Simulation summary

[HSE06 + SOC] InScTe₃ [Cmc2₁, no. 36], p-type conduction: thermopower at 600 K for a doping level of 1e+18 cm⁻³ = 478 μV/K, thermopower at 600 K for a doping level of 1e+19 cm⁻³ = 287 μV/K, thermopower at 600 K for a doping level of 1e+20 cm⁻³ = 140 μV/K
[HSE06 + SOC] MgSe₈Zn₇ [F4̄3m, no. 216], p-type conduction: thermopower at 900 K for a doping level of 1e+18 cm⁻³ = 671 μV/K, thermopower at 900 K for a doping level of 1e+19 cm⁻³ = 473 μV/K, thermopower at 900 K for a doping level of 1e+20 cm⁻³ = 280 μV/K, thermopower at 900 K for a doping level of 1e+21 cm⁻³ = 117 μV/K
[r²SCAN + SOC] AlPPt₅ [P4/mmm, no. 123] (remark: The undoped crystal's own electrons and holes change the coefficient by 10 μV/K or more up to 10²⁰ per cm³ at 300 K, up to 10²¹ at 600 K and up to 10²¹ at 900 K, and the second set's often at heavier doping and lower temperature too. Those values, of which some even have their sign reversed, hang on the overlap, and on giving electrons and holes the same relaxation time. r2SCAN can close a real gap. HSE06 gives these bands no gap): intrinsic σ/τ at 300 K = 170 ×10¹⁸ per Ω m s, intrinsic σ/τ at 600 K = 170 ×10¹⁸ per Ω m s, intrinsic σ/τ at 900 K = 180 ×10¹⁸ per Ω m s
[r2SCAN] Rb2PbCr2O8 [R-3m]: shortest Cr–O distance = 1.61 Å, shortest Pb–O distance = 2.61 Å, shortest Rb–O distance = 2.72 Å